Computed values

optB88-vdW//rev-vdW-DF2 gives c-[C(C(CH3)2)CHCHC(CH3)(O)CHCH]* + O* → c-[C(C(CH2)(CH3))CHCHC(CH3)(O)CHCH]* + OH* on Ru(10-11) (remark: the same calculation in rev-vdW-DF2 missed its lab check) an activation barrier with respect to the separately adsorbed reactants of 1.29 eV.